Calculated properties

r2SCAN+rVV10 gives initially bare C-type (bixbyite) In2O3(111) after HCl adsorption to a surface coverage of 0.6 per square nanometer (1.78 nm² cell) (remark: from a provisional projection) a mean ICOHP in the starting surface of the oxygen–indium back bonds that remain intact, surface O subsequently bonded to 1 added H of -4.13 eV and a mean ICOHP per intact O–In back bond in the modified surface, surface O carrying 1 added H of -2.62 eV.
r2SCAN+rVV10 gives HF-covered InP(110) (4.1 HF/nm², initially bare) (1.47 nm² cell) (remark: a rebuilt layer, which a real surface needn't reach; from a provisional projection) a mean ICOHP in the starting surface of the phosphorus–indium back bonds that remain intact, surface P subsequently bonded to 1 added H of -4.86 eV and a mean ICOHP per intact P–In back bond in the modified surface, surface P carrying 1 added H of -4.45 eV.